Crystal & Space group & Case & Method & Lattice contribution to the c-axis thermal conductivity at 600 K from Boltzmann transport theory at the r2SCAN level [W/(m K)] \\
\hline
zinc-blende gallium(III) phosphide & - & temperature: 600 & r2SCAN & 42.35 \\
scheelite-type zirconium germanate & - & temperature: 600 & r2SCAN & 5.03 \\
ilmenite-type MgGeO3 & R-3 & temperature: 600 & r2SCAN & 6.63 \\